Relaxed structures from a DFT study of interstitial C at the C core of the basal 90° Shockley partial in SiC (P63mc)

They can include metastable forms and reference structures, such as a clean host or a free molecule. Learned potentials proposed many of the starting structures, and made any amorphous part.

The defect in the dipole's cell (C449Si448, charge +1, net moment 1 μB), relaxed in r2SCAN:
897
Lattice="19.5304 -20.1947 -1.4829 17.7455 20.1947 1.5496 0 0 12.3107" pbc="T T T"
C 19.088 -17.971 -0.012
Si 20.885 -17.345 -0.005
C 20.974 -15.452 0.009
C 15.684 -15.424 -0.003
Si 17.458 -14.8 0.005
Si 22.766 -14.825 0.017
C 17.497 -12.909 0.02
C 22.81 -12.921 0.033
Si 15.736 -12.274 0.018
Si 21.038 -12.286 0.029
Si 26.384 -12.318 0.048
C 10.429 -10.406 0.023
C 15.738 -10.398 0.03
C 21.052 -10.392 0.041
Si 13.966 -9.777 0.03
Si 19.274 -9.761 0.039
C 8.652 -7.935 0.014
C 13.949 -7.902 0.042
Si 10.427 -7.342 0.037
Si 15.707 -7.264 0.047
C 31.811 -5.323 0.033
Si 6.942 -4.833 0.01
Si 28.181 -4.586 0.038
C 7.012 -2.939 0.005
C 33.728 -2.815 0.008
C 28.173 -2.605 0.005
Si 5.308 -2.245 -0.041
Si 31.964 -2.157 -0.009
C 26.397 -10.4 0.052
Si 24.619 -9.751 0.05
C 19.256 -7.866 0.051
C 24.618 -7.833 0.061
C 29.973 -7.833 0.051
Si 21.027 -7.233 0.058
Si 26.401 -7.184 0.063
C 10.422 -5.489 0.051
C 15.663 -5.387 0.062
C 20.979 -5.341 0.074
C 26.387 -5.26 0.075
Si 12.166 -4.823 0.055
Si 17.409 -4.733 0.07
Si 22.746 -4.696 0.083
C 12.131 -2.954 0.068
C 17.308 -2.844 0.085
C 22.638 -2.799 0.107
Si 10.388 -2.415 0.056
Si 15.515 -2.228 0.092
Si 20.81 -2.19 0.097
Si 26.233 -2.081 0.125
C 15.321 -0.346 0.096
C 20.604 -0.305 0.111
Si 7.297 0.259 0.051
Si 18.79 0.32 0.097
Si 13.482 0.236 0.154
Si 24.058 0.373 0.182
C 25.85 -0.223 0.291
C 29.622 -0.197 1.319
Si 31.409 0.386 1.443
Si 18.234 -17.333 1.528
C 18.321 -15.442 1.543
Si 14.83 -14.773 1.537
C 7.79 -5.467 1.545
C 4.417 -2.87 1.498
C 30.996 -2.763 1.539
Si 2.687 -2.214 1.491
Si 34.661 -2.19 1.542
Si 29.21 -2.058 1.508
C 2.862 -0.317 1.464
C 34.864 -0.294 1.508
Si 4.658 0.299 1.465
Si 36.665 0.332 1.526
C 4.894 2.187 1.482
C 31.582 2.275 1.511
Si 6.73 2.794 1.502
Si 33.356 2.884 1.527
Si 28.163 3.03 1.533
C 6.797 4.69 1.516
C 28.177 4.875 1.545
Si 8.613 5.279 1.549
Si 29.946 5.459 1.546
C 8.629 7.212 1.546
C 12.203 9.766 1.546
Si 10.428 10.427 1.541
Si 15.774 10.4 1.55
C 15.798 12.305 1.534
C 21.103 12.292 1.546
Si 17.582 12.929 1.536
Si 12.241 12.965 1.53
C 17.641 14.823 1.521
C 22.914 14.783 1.538
Si 14.096 15.479 1.513
Si 19.431 15.453 1.522
C 19.545 17.351 1.499
Si 17.799 17.994 1.493
C 23.64 -15.465 1.558
Si 20.103 -14.811 1.551
C 14.854 -12.893 1.554
C 20.148 -12.914 1.565
C 25.48 -12.938 1.584
Si 13.091 -12.266 1.553
Si 18.381 -12.283 1.562
Si 23.706 -12.292 1.576
C 13.088 -10.402 1.565
C 18.39 -10.396 1.574
C 23.723 -10.388 1.586
Si 11.315 -9.797 1.564
Si 16.616 -9.766 1.573
Si 21.942 -9.755 1.584
Si 27.291 -9.753 1.594
C 11.306 -7.936 1.572
C 16.596 -7.88 1.585
C 21.932 -7.852 1.595
C 27.297 -7.823 1.599
Si 7.774 -7.33 1.55
Si 13.062 -7.294 1.582
Si 18.359 -7.245 1.592
Si 23.709 -7.213 1.602
Si 29.08 -7.18 1.589
C 13.032 -5.425 1.598
C 18.309 -5.36 1.607
C 23.672 -5.312 1.617
C 29.093 -5.241 1.577
Si 9.549 -4.86 1.583
Si 14.772 -4.759 1.603
Si 20.065 -4.716 1.615
Si 25.45 -4.651 1.624
Si 30.923 -4.668 1.569
C 9.562 -2.995 1.604
C 14.68 -2.886 1.62
C 19.955 -2.823 1.633
Si 7.864 -2.291 1.556
Si 12.895 -2.25 1.623
Si 18.145 -2.205 1.628
C 7.977 -0.409 1.55
C 12.635 -0.445 1.631
C 17.949 -0.321 1.638
Si 16.125 0.295 1.641
C 10.336 2.023 1.589
C 15.94 2.19 1.613
C 21.254 2.231 1.627
C 26.43 2.394 1.633
Si 12.229 2.659 1.599
Si 17.699 2.83 1.613
Si 22.986 2.882 1.633
C 12.197 4.609 1.577
C 17.614 4.72 1.594
C 22.923 4.766 1.603
Si 13.994 5.292 1.582
Si 19.376 5.364 1.595
Si 24.661 5.442 1.593
C 13.979 7.214 1.567
C 19.339 7.258 1.578
C 24.644 7.31 1.577
C 29.952 7.325 1.561
Si 12.197 7.847 1.559
Si 17.554 7.874 1.572
Si 22.868 7.904 1.579
Si 28.18 7.932 1.564
C 17.549 9.768 1.557
C 22.858 9.777 1.567
Si 21.089 10.403 1.56
Si 26.399 10.394 1.57
Si 22.875 12.9 1.55
C 25.36 -2.749 1.657
Si 23.497 -2.159 1.653
C 23.23 -0.279 1.701
Si 9.845 0.134 1.663
Si 21.43 0.34 1.659
Si 26.626 0.549 1.873
Si 28.828 0.551 2.813
Si 5.292 -2.252 3.046
C 5.437 -0.352 3.02
C 32.228 -0.266 2.994
Si 2.024 0.323 3.014
Si 7.218 0.251 3.006
Si 34.025 0.348 3.042
C 2.211 2.213 3.02
C 29.006 2.397 3.048
Si 4.022 2.835 3.027
C 16.885 17.361 3.037
C 19.083 -17.971 3.071
Si 20.88 -17.343 3.079
C 15.682 -15.425 3.074
C 20.971 -15.45 3.09
Si 17.457 -14.8 3.082
Si 22.763 -14.821 3.099
C 17.496 -12.909 3.098
C 22.809 -12.918 3.112
Si 15.735 -12.274 3.095
Si 21.037 -12.285 3.108
Si 26.383 -12.313 3.128
C 10.429 -10.408 3.099
C 15.737 -10.398 3.108
C 21.051 -10.391 3.119
C 26.397 -10.397 3.131
Si 13.965 -9.776 3.106
Si 19.273 -9.761 3.117
Si 24.618 -9.749 3.128
C 8.651 -7.938 3.091
C 13.948 -7.901 3.118
C 19.256 -7.866 3.129
C 24.617 -7.832 3.138
C 29.972 -7.832 3.128
Si 10.422 -7.335 3.105
Si 15.705 -7.261 3.126
Si 21.027 -7.233 3.136
Si 26.4 -7.184 3.14
C 10.412 -5.481 3.116
C 15.659 -5.383 3.142
C 31.81 -5.323 3.11
Si 6.929 -4.837 3.073
Si 12.146 -4.803 3.135
Si 17.404 -4.73 3.147
Si 28.18 -4.585 3.113
C 6.984 -2.971 3.052
C 33.728 -2.816 3.086
C 28.17 -2.605 3.08
Si 31.963 -2.156 3.066
C 7.585 2.135 3.057
C 13.215 2.136 3.141
C 34.195 2.238 3.065
Si 9.475 2.683 3.127
Si 14.998 2.792 3.139
Si 30.764 2.948 3.053
C 9.499 4.618 3.107
C 14.924 4.69 3.124
C 20.278 4.739 3.138
C 25.545 4.84 3.132
C 30.808 4.819 3.079
Si 5.913 5.346 3.056
Si 11.303 5.269 3.109
Si 16.699 5.341 3.126
Si 22.029 5.388 3.137
Si 27.298 5.477 3.092
C 11.303 7.202 3.097
C 16.666 7.243 3.111
C 21.997 7.273 3.119
C 27.294 7.335 3.101
Si 9.526 7.855 3.087
Si 14.877 7.857 3.102
Si 20.218 7.886 3.115
Si 25.52 7.924 3.113
C 9.535 9.781 3.08
C 14.879 9.761 3.088
C 20.208 9.771 3.1
C 25.513 9.785 3.108
Si 13.102 10.405 3.083
Si 18.436 10.402 3.093
Si 23.74 10.399 3.104
C 13.125 12.321 3.071
C 18.456 12.299 3.078
C 23.745 12.275 3.092
Si 14.917 12.937 3.07
Si 20.232 12.921 3.081
C 14.972 14.836 3.055
C 20.284 14.81 3.067
Si 22.062 15.428 3.073
Si 16.773 15.461 3.056
C 20.979 -5.341 3.151
C 26.387 -5.26 3.152
Si 22.745 -4.696 3.161
C 12.084 -2.925 3.162
C 17.297 -2.84 3.163
C 22.635 -2.8 3.187
Si 10.322 -2.365 3.198
Si 15.495 -2.222 3.156
Si 20.807 -2.188 3.176
Si 26.23 -2.081 3.199
C 15.265 -0.342 3.179
C 20.596 -0.304 3.192
Si 13.378 0.234 3.15
Si 18.787 0.321 3.174
C 18.612 2.213 3.155
C 23.869 2.263 3.177
Si 20.358 2.853 3.159
Si 25.565 2.981 3.163
Si 24.049 0.373 3.252
C 25.841 -0.223 3.36
C 9.759 -0.565 3.5
C 8.23 -0.558 4.283
C 29.614 -0.2 4.387
Si 31.4 0.387 4.512
Si 18.229 -17.331 4.608
C 23.64 -15.462 4.639
C 18.317 -15.441 4.621
Si 14.829 -14.773 4.613
Si 20.1 -14.809 4.629
C 14.853 -12.893 4.631
C 20.146 -12.912 4.643
Si 13.09 -12.266 4.629
Si 18.38 -12.282 4.64
C 13.087 -10.403 4.641
Si 11.314 -9.796 4.638
Si 16.616 -9.766 4.65
C 11.304 -7.934 4.643
Si 7.769 -7.339 4.626
C 7.78 -5.484 4.617
Si 30.922 -4.668 4.645
C 4.411 -2.879 4.584
C 30.992 -2.764 4.616
Si 7.872 -2.384 4.569
Si 2.686 -2.214 4.577
Si 34.656 -2.19 4.623
Si 29.206 -2.061 4.58
C 2.856 -0.316 4.562
C 34.851 -0.294 4.595
Si 4.653 0.306 4.554
Si 36.657 0.333 4.615
C 4.888 2.197 4.57
C 31.578 2.274 4.586
Si 6.727 2.806 4.579
Si 33.353 2.884 4.603
Si 28.163 3.031 4.6
C 6.794 4.701 4.601
C 28.177 4.875 4.62
Si 8.612 5.288 4.635
Si 29.946 5.458 4.62
C 8.629 7.219 4.628
C 13.988 7.229 4.645
C 29.952 7.324 4.638
Si 12.2 7.851 4.634
Si 17.555 7.875 4.648
Si 28.18 7.931 4.64
C 12.204 9.769 4.623
C 17.549 9.768 4.633
C 22.858 9.775 4.643
Si 10.428 10.429 4.618
Si 15.773 10.4 4.625
Si 21.088 10.401 4.637
Si 26.399 10.393 4.646
C 15.797 12.304 4.612
C 21.099 12.288 4.623
Si 17.581 12.928 4.614
Si 22.871 12.895 4.628
Si 12.241 12.966 4.607
C 17.638 14.822 4.6
C 22.904 14.77 4.615
Si 14.096 15.479 4.591
Si 19.426 15.451 4.603
C 19.536 17.349 4.586
Si 17.792 17.993 4.577
C 17.968 19.89 4.557
C 25.48 -12.936 4.665
Si 23.706 -12.291 4.656
C 18.389 -10.396 4.652
C 23.723 -10.387 4.664
Si 21.941 -9.755 4.661
Si 27.291 -9.752 4.672
C 16.596 -7.88 4.662
C 21.932 -7.852 4.673
C 27.296 -7.822 4.677
Si 13.06 -7.293 4.654
Si 18.359 -7.245 4.668
Si 23.709 -7.213 4.679
Si 29.08 -7.18 4.665
C 13.028 -5.423 4.669
C 18.309 -5.359 4.683
C 23.672 -5.312 4.695
C 29.093 -5.242 4.654
Si 9.547 -4.903 4.665
Si 14.764 -4.753 4.677
Si 20.065 -4.716 4.692
Si 25.449 -4.653 4.7
C 9.554 -3.076 4.711
C 14.665 -2.863 4.696
C 19.953 -2.822 4.711
C 25.359 -2.749 4.734
Si 12.877 -2.261 4.702
Si 18.143 -2.203 4.7
Si 23.496 -2.161 4.73
C 17.945 -0.318 4.71
Si 16.122 0.301 4.697
Si 21.428 0.341 4.734
C 10.49 2.091 4.681
C 15.939 2.195 4.682
C 21.255 2.231 4.704
C 26.428 2.396 4.703
Si 12.295 2.754 4.672
Si 17.7 2.833 4.685
Si 22.986 2.884 4.706
C 12.23 4.66 4.655
C 17.614 4.723 4.669
C 22.923 4.767 4.68
Si 14.014 5.318 4.657
Si 19.377 5.365 4.671
Si 24.662 5.441 4.668
C 19.339 7.258 4.655
C 24.644 7.309 4.655
Si 22.869 7.903 4.655
C 12.565 -0.386 4.757
C 23.23 -0.279 4.777
Si 10.687 0.195 4.861
Si 26.615 0.552 4.922
Si 7.473 0.217 5.859
Si 28.813 0.558 5.864
C 5.593 -0.352 6.024
C 19.082 -17.969 6.148
Si 6.934 -4.846 6.145
C 7.003 -2.977 6.121
Si 5.324 -2.248 6.101
Si 31.952 -2.159 6.145
C 32.195 -0.265 6.081
Si 2.033 0.325 6.1
Si 34.012 0.351 6.127
C 7.665 2.117 6.078
C 2.213 2.217 6.104
C 34.187 2.239 6.145
C 29.003 2.395 6.119
Si 4.025 2.839 6.105
Si 30.762 2.95 6.125
Si 5.914 5.349 6.135
C 13.124 12.323 6.149
Si 14.917 12.938 6.148
C 14.971 14.837 6.135
C 20.282 14.807 6.146
Si 16.772 15.462 6.136
C 16.882 17.362 6.121
Si 20.879 -17.339 6.155
C 15.679 -15.424 6.152
C 20.969 -15.448 6.168
Si 17.456 -14.799 6.161
Si 22.762 -14.82 6.176
C 17.495 -12.908 6.176
C 22.807 -12.918 6.19
Si 15.734 -12.275 6.173
Si 21.036 -12.284 6.186
Si 26.385 -12.313 6.206
C 10.429 -10.408 6.176
C 15.737 -10.398 6.185
C 21.051 -10.391 6.197
C 26.398 -10.397 6.209
Si 13.965 -9.777 6.182
Si 19.273 -9.761 6.194
Si 24.618 -9.75 6.206
C 8.65 -7.94 6.17
C 13.948 -7.902 6.191
C 19.256 -7.866 6.206
C 24.617 -7.833 6.216
C 29.972 -7.831 6.206
Si 10.426 -7.35 6.185
Si 15.705 -7.261 6.2
Si 21.027 -7.233 6.213
Si 26.4 -7.185 6.218
C 10.421 -5.503 6.199
C 15.659 -5.38 6.213
C 20.979 -5.341 6.228
C 26.386 -5.261 6.23
C 31.808 -5.32 6.189
Si 12.154 -4.819 6.211
Si 17.407 -4.731 6.221
Si 22.746 -4.696 6.239
Si 28.179 -4.59 6.189
C 12.103 -2.939 6.241
C 17.301 -2.839 6.236
C 33.721 -2.812 6.166
C 28.166 -2.611 6.155
Si 15.506 -2.223 6.23
C 15.29 -0.339 6.242
Si 13.467 0.272 6.248
Si 18.791 0.322 6.246
C 13.255 2.166 6.218
C 18.614 2.215 6.23
Si 9.544 2.693 6.19
Si 15.027 2.813 6.217
Si 20.36 2.854 6.236
Si 25.567 2.982 6.233
C 9.521 4.626 6.182
C 14.938 4.706 6.201
C 20.279 4.74 6.216
C 25.547 4.838 6.211
C 30.807 4.819 6.155
Si 11.319 5.29 6.187
Si 16.71 5.35 6.204
Si 22.03 5.388 6.214
Si 27.3 5.475 6.169
C 11.308 7.214 6.176
C 16.671 7.249 6.19
C 21.998 7.273 6.197
C 27.295 7.332 6.179
Si 9.528 7.861 6.165
Si 14.883 7.866 6.181
Si 20.218 7.886 6.192
Si 25.52 7.923 6.19
C 9.535 9.784 6.158
C 14.881 9.767 6.167
C 20.207 9.77 6.178
C 25.513 9.783 6.186
Si 13.103 10.408 6.16
Si 18.436 10.402 6.171
Si 23.738 10.394 6.181
C 18.455 12.298 6.156
C 23.741 12.267 6.169
Si 20.231 12.918 6.159
Si 22.061 15.422 6.15
C 22.638 -2.799 6.266
Si 10.342 -2.401 6.259
Si 20.809 -2.189 6.252
Si 26.232 -2.093 6.273
C 20.601 -0.304 6.269
Si 24.041 0.378 6.323
C 23.871 2.265 6.254
C 25.848 -0.225 6.424
C 9.93 -0.566 6.516
C 8.347 -0.546 7.236
C 29.523 -0.195 7.479
Si 7.921 -2.369 7.611
Si 2.71 -2.211 7.649
C 2.927 -0.315 7.622
Si 4.761 0.302 7.588
Si 31.39 0.404 7.604
C 4.926 2.191 7.631
Si 6.768 2.783 7.62
C 17.975 19.891 7.642
Si 18.23 -17.33 7.684
C 23.645 -15.468 7.709
C 18.317 -15.44 7.699
Si 14.829 -14.773 7.694
Si 20.1 -14.809 7.707
C 14.853 -12.894 7.709
C 20.146 -12.912 7.721
C 25.482 -12.945 7.738
Si 13.091 -12.268 7.708
Si 18.38 -12.282 7.718
Si 23.708 -12.294 7.732
C 13.089 -10.405 7.719
C 18.389 -10.395 7.729
C 23.724 -10.39 7.741
Si 11.316 -9.802 7.717
Si 16.615 -9.766 7.727
Si 21.942 -9.756 7.739
Si 27.291 -9.752 7.75
C 11.309 -7.944 7.722
C 16.595 -7.879 7.737
Si 7.77 -7.337 7.705
Si 13.065 -7.302 7.731
Si 18.359 -7.245 7.745
Si 29.08 -7.181 7.744
C 7.787 -5.475 7.698
C 13.039 -5.432 7.744
C 29.091 -5.243 7.732
Si 9.559 -4.915 7.738
Si 30.919 -4.667 7.723
C 4.443 -2.865 7.657
C 30.982 -2.756 7.695
Si 34.656 -2.189 7.7
Si 29.186 -2.078 7.665
C 34.853 -0.293 7.668
Si 36.658 0.335 7.689
C 31.567 2.281 7.667
Si 33.351 2.887 7.683
Si 28.17 3.026 7.676
C 6.812 4.684 7.666
C 12.243 4.673 7.732
C 17.62 4.726 7.748
C 28.177 4.867 7.699
Si 8.625 5.287 7.707
Si 14.026 5.329 7.736
Si 24.663 5.44 7.748
Si 29.946 5.457 7.698
C 8.632 7.218 7.704
C 13.993 7.237 7.723
C 19.341 7.26 7.734
C 24.645 7.308 7.733
C 29.952 7.322 7.716
Si 12.204 7.858 7.713
Si 17.558 7.878 7.727
Si 22.869 7.902 7.734
Si 28.18 7.931 7.718
C 12.205 9.773 7.701
C 17.55 9.77 7.712
C 22.858 9.774 7.722
Si 10.429 10.431 7.696
Si 15.774 10.403 7.705
Si 21.088 10.4 7.715
Si 26.398 10.391 7.724
C 15.798 12.306 7.69
C 21.1 12.287 7.701
Si 17.582 12.929 7.692
Si 22.871 12.893 7.704
Si 12.24 12.967 7.686
C 17.639 14.823 7.679
C 22.908 14.769 7.693
Si 14.094 15.48 7.669
Si 19.429 15.451 7.682
C 19.54 17.349 7.669
Si 17.795 17.994 7.659
C 21.932 -7.852 7.75
C 27.296 -7.823 7.755
Si 23.71 -7.214 7.757
C 18.309 -5.359 7.759
C 23.673 -5.312 7.773
Si 14.774 -4.759 7.754
Si 20.066 -4.717 7.769
Si 25.451 -4.654 7.779
C 9.583 -3.083 7.779
C 14.689 -2.869 7.771
C 19.956 -2.824 7.787
C 25.367 -2.747 7.815
Si 12.916 -2.268 7.772
Si 18.149 -2.205 7.776
Si 23.501 -2.162 7.81
C 12.673 -0.38 7.813
C 17.957 -0.319 7.782
Si 16.148 0.305 7.772
Si 21.433 0.341 7.814
C 10.536 2.084 7.751
C 15.952 2.199 7.761
C 21.258 2.231 7.782
C 26.436 2.387 7.781
Si 12.328 2.772 7.752
Si 17.71 2.837 7.765
Si 22.988 2.886 7.786
C 22.924 4.767 7.758
Si 19.381 5.367 7.75
C 23.249 -0.278 7.859
Si 10.845 0.186 7.876
Si 26.56 0.56 7.964
Si 7.541 0.246 8.834
Si 28.894 0.569 9.035
C 5.673 -0.348 9.109
C 32.207 -0.263 9.148
C 7.697 2.116 9.148
C 19.087 -17.97 9.22
Si 20.885 -17.342 9.226
C 15.682 -15.423 9.23
C 20.973 -15.45 9.242
Si 17.457 -14.799 9.239
Si 22.766 -14.825 9.249
C 8.652 -7.938 9.248
Si 6.954 -4.826 9.228
C 7.056 -2.91 9.212
C 33.722 -2.813 9.242
C 28.175 -2.62 9.241
Si 5.349 -2.236 9.182
Si 31.955 -2.157 9.223
Si 2.056 0.325 9.155
Si 34.018 0.351 9.197
C 2.223 2.216 9.169
C 34.188 2.24 9.221
C 28.994 2.396 9.211
Si 4.038 2.832 9.168
Si 30.767 2.954 9.216
C 30.804 4.819 9.236
Si 5.921 5.334 9.205
Si 27.302 5.476 9.249
Si 9.529 7.861 9.242
C 9.536 9.784 9.235
C 14.881 9.769 9.246
Si 13.103 10.409 9.24
Si 18.437 10.403 9.25
C 13.124 12.324 9.227
C 18.458 12.3 9.234
C 23.743 12.27 9.248
Si 14.918 12.939 9.227
Si 20.235 12.922 9.236
C 14.971 14.838 9.212
C 20.291 14.812 9.223
Si 22.073 15.431 9.224
Si 16.772 15.462 9.214
C 16.881 17.361 9.197
C 17.496 -12.908 9.254
C 22.809 -12.921 9.266
Si 15.735 -12.275 9.251
Si 21.038 -12.286 9.263
Si 26.385 -12.317 9.28
C 10.43 -10.407 9.255
C 15.737 -10.398 9.262
C 21.052 -10.392 9.274
C 26.398 -10.399 9.285
Si 13.966 -9.779 9.261
Si 19.273 -9.761 9.272
Si 24.619 -9.751 9.283
C 13.949 -7.904 9.271
C 19.256 -7.866 9.283
C 24.618 -7.834 9.294
C 29.972 -7.831 9.284
Si 10.431 -7.357 9.262
Si 15.707 -7.263 9.278
Si 21.027 -7.233 9.291
Si 26.4 -7.186 9.297
C 10.433 -5.511 9.271
C 15.664 -5.383 9.291
C 20.979 -5.341 9.306
C 26.387 -5.262 9.309
C 31.808 -5.32 9.265
Si 12.172 -4.835 9.287
Si 17.411 -4.733 9.3
Si 22.746 -4.697 9.316
Si 28.182 -4.595 9.271
C 12.145 -2.956 9.309
C 17.311 -2.842 9.314
C 22.638 -2.801 9.342
Si 10.4 -2.443 9.31
Si 15.523 -2.227 9.311
Si 20.81 -2.19 9.33
C 15.333 -0.341 9.315
C 20.603 -0.305 9.345
Si 13.537 0.276 9.325
Si 18.793 0.321 9.326
C 13.27 2.168 9.3
C 18.614 2.214 9.311
C 23.877 2.267 9.332
Si 9.582 2.693 9.26
Si 15.038 2.817 9.3
Si 20.361 2.854 9.316
Si 25.575 2.98 9.332
C 9.532 4.624 9.254
C 14.943 4.709 9.28
C 20.279 4.74 9.295
C 25.55 4.836 9.287
Si 11.326 5.294 9.266
Si 16.713 5.352 9.283
Si 22.03 5.388 9.294
C 11.309 7.216 9.253
C 16.673 7.251 9.268
C 21.998 7.273 9.276
C 27.296 7.333 9.256
Si 14.885 7.868 9.261
Si 20.219 7.887 9.272
Si 25.52 7.923 9.268
C 20.209 9.772 9.257
C 25.513 9.783 9.264
Si 23.739 10.396 9.26
Si 26.254 -2.099 9.355
C 10.181 -0.553 9.446
Si 24.066 0.388 9.404
C 25.937 -0.217 9.515
C 8.821 -0.395 9.987
C 29.614 -0.202 10.567
C 4.442 -2.861 10.723
Si 2.707 -2.21 10.717
Si 29.208 -2.071 10.746
C 2.919 -0.315 10.681
C 34.86 -0.293 10.738
Si 4.748 0.304 10.66
Si 31.416 0.392 10.685
C 4.919 2.186 10.699
C 31.577 2.277 10.746
Si 6.758 2.758 10.702
C 6.811 4.669 10.736
Si 14.094 15.48 10.747
C 19.547 17.351 10.737
Si 17.801 17.995 10.729
C 17.989 19.892 10.705
Si 18.235 -17.331 10.76
C 23.645 -15.471 10.785
C 18.32 -15.442 10.775
Si 14.831 -14.772 10.772
Si 20.103 -14.811 10.783
C 14.855 -12.892 10.787
C 20.147 -12.914 10.798
C 25.483 -12.947 10.813
Si 13.091 -12.266 10.787
Si 18.381 -12.282 10.796
Si 23.708 -12.296 10.808
C 13.089 -10.402 10.798
C 18.39 -10.396 10.807
C 23.724 -10.391 10.819
Si 11.315 -9.798 10.798
Si 16.616 -9.766 10.805
Si 21.943 -9.756 10.816
Si 27.291 -9.754 10.827
C 11.307 -7.937 10.807
C 16.596 -7.88 10.816
C 21.932 -7.852 10.828
C 27.297 -7.824 10.832
Si 7.77 -7.335 10.784
Si 13.066 -7.302 10.813
Si 18.359 -7.246 10.824
Si 23.71 -7.213 10.835
Si 29.08 -7.182 10.823
C 7.788 -5.469 10.78
C 13.042 -5.436 10.826
C 18.31 -5.36 10.838
C 29.094 -5.244 10.812
Si 9.568 -4.929 10.809
Si 14.78 -4.763 10.835
Si 20.066 -4.717 10.848
Si 30.923 -4.669 10.803
C 9.603 -3.103 10.827
C 14.705 -2.877 10.849
C 30.994 -2.763 10.774
Si 7.926 -2.468 10.796
Si 34.659 -2.189 10.775
Si 36.665 0.334 10.756
C 10.546 2.081 10.826
C 15.946 2.194 10.847
Si 12.33 2.776 10.837
Si 17.705 2.834 10.848
Si 33.354 2.887 10.762
Si 28.162 3.034 10.779
C 12.244 4.673 10.81
C 17.617 4.724 10.828
C 22.925 4.766 10.836
C 28.177 4.876 10.779
Si 8.62 5.283 10.776
Si 14.025 5.327 10.816
Si 19.379 5.366 10.83
Si 24.664 5.44 10.827
Si 29.946 5.46 10.781
C 8.631 7.215 10.777
C 13.992 7.234 10.8
C 19.34 7.259 10.812
C 24.645 7.308 10.81
C 29.953 7.325 10.795
Si 12.202 7.853 10.794
Si 17.556 7.877 10.807
Si 22.869 7.902 10.812
Si 28.18 7.931 10.797
C 12.205 9.77 10.78
C 17.55 9.77 10.791
C 22.859 9.775 10.8
Si 10.429 10.429 10.774
Si 15.774 10.401 10.784
Si 21.091 10.404 10.794
Si 26.399 10.392 10.803
C 15.799 12.306 10.768
C 21.106 12.294 10.779
Si 17.583 12.929 10.77
Si 22.879 12.902 10.782
Si 12.24 12.967 10.763
C 17.642 14.824 10.755
C 22.923 14.788 10.77
Si 19.432 15.453 10.756
C 23.674 -5.312 10.851
Si 25.451 -4.652 10.857
C 19.957 -2.824 10.865
C 25.367 -2.745 10.888
Si 12.938 -2.281 10.855
Si 18.15 -2.206 10.859
Si 23.504 -2.163 10.884
C 12.769 -0.396 10.873
C 17.959 -0.321 10.864
C 23.259 -0.279 10.928
Si 11.017 0.198 10.911
Si 16.147 0.3 10.868
Si 21.438 0.341 10.887
C 21.259 2.231 10.859
C 26.433 2.394 10.873
Si 22.99 2.884 10.869
Si 26.641 0.557 11.131
C 8.67 -0.508 11.355
Si 28.837 0.558 12.074
C 9.977 -0.598 12.191
C 5.517 -0.352 12.216
C 32.23 -0.266 12.228
Si 2.045 0.323 12.226
C 2.221 2.213 12.244
Si 4.034 2.829 12.247
Si 34.028 0.349 12.274
C 7.619 2.127 12.257
C 34.195 2.238 12.298
C 29.009 2.401 12.287
Si 9.508 2.684 12.327
Si 30.767 2.952 12.294
C 9.508 4.618 12.32
C 30.809 4.821 12.314
Si 5.92 5.332 12.278
Si 11.309 5.273 12.344
Si 27.298 5.478 12.329
C 11.305 7.204 12.331
C 16.668 7.245 12.346
C 27.295 7.335 12.334
Si 9.527 7.855 12.319
Si 14.879 7.859 12.341
Si 20.219 7.887 12.349
Si 25.52 7.924 12.346
C 9.535 9.781 12.313
C 14.879 9.763 12.325
C 20.209 9.772 12.334
C 25.513 9.785 12.342
Si 13.103 10.406 12.318
Si 18.437 10.403 12.327
Si 23.739 10.398 12.337
C 13.125 12.322 12.304
C 18.459 12.301 12.311
C 23.743 12.274 12.325
Si 14.918 12.938 12.304
Si 20.236 12.923 12.314
C 14.971 14.837 12.288
C 20.292 14.814 12.299
Si 22.073 15.434 12.301
Si 16.774 15.462 12.289
C 16.884 17.361 12.269
C 13.237 2.138 12.387
C 18.613 2.212 12.389
C 23.871 2.263 12.412
Si 15.011 2.798 12.386
Si 20.36 2.852 12.394
Si 25.567 2.981 12.408
C 14.93 4.695 12.36
C 20.278 4.739 12.372
C 25.546 4.839 12.367
Si 16.704 5.344 12.364
Si 22.03 5.388 12.372
C 21.997 7.273 12.353
C 17.983 19.89 13.777
